First-principles data

| Crystal | Symmetry | Method | Remark | Result |
|---|---|---|---|---|
| PtCoS₂Br₂ | R-3m | r2SCAN+rVV10 | the magnetic order is undecided | highest magnetic moment on any atom 2.56 μB; magnetic polarization J 0.27 T; energy by which FM order is favored over the best competing order 0.0 meV per magnetic atom |
| RhPdTe₂I₂ | C2/m | r2SCAN+rVV10 | - | ρ_calc 6.80 g/cm^3; E_compound − E_competing phases 19 meV atom⁻¹; crystal binding energy relative to isolated atoms 3.40 eV/atom |
| Zn₆Zr₂Na | P6/mmm | PET-MAD, harmonic (on a structure that the potential relaxed and DFT didn't) | - | MLIP-predicted lowest ω_opt(Γ) (< 0 if imaginary) 67 cm^-1; MLIP highest zone-center phonon frequency without the non-analytical correction 219 cm^-1; phonon ω_min over cell-doubling q (ML potential, < 0 if imaginary) 18 cm^-1; frequency of the most unstable phonon mode with a machine-learned interatomic potential (negative, or 0 if all modes are stable) 0 cm^-1; maximum phonon frequency (machine-learning potential) 239 cm^-1; mean phonon frequency ⟨ω⟩ (MLIP) 144 cm^-1 |
| Cr₂MoC₂ | Cmcm | r2SCAN | - | ρ_calc 7.21 g/cm^3; E_compound − E_competing phases 140 meV atom⁻¹; crystal binding energy relative to isolated atoms 5.49 eV/atom; electronic DOS g(EF) 0.57 per eV per atom |